At the r2SCAN level, spinel MnNi$_2$O$_4$ shows an atomic volume of 10.0 Å³/atom.